First-principles data

According to PBEsol, Nb2WMo2 (C2/m) has a DOS near EF (about ±0.2 eV) of 0.526 states/eV per atom.
At the PBE level, the (010) surface of ordered Al₀.₇₅In₀.₂₅P₀.₅Sb₀.₅ (Cm, #8) (6.3 Å thick film) shows an ionisation energy of 5.20 eV.
According to LDA, the (001) surface of tetragonal moly disilicide (3.9 Å thick film) (remark: doubtful: it includes the strain energy of another functional's geometry) has a surface energy γ of 2.70 J/m^2.
According to PBE, the (11-20) surface of CaGa₂Sb₂ (R-3m, #166) (4.4 Å thick film) has a nearest-neighbor distance averaged over all atoms of 2.682 Å, a distance between the top and bottom atomic planes of the slab of 2.667 Å and a closest atom–atom distance of 2.475 Å.